Calculations on CuC<sub>2</sub>N<sub>3</sub> in Cmcm, #63 with GW (G0W0 from r²SCAN) yield a computed band gap E<sub>g</sub> of 4.1 eV. With HSE06 hybrid DFT, we obtain for Pu<sub>4</sub>NaO<sub>12</sub> in C2/m, #12 a computed band gap E<sub>g</sub> of 1.2 eV.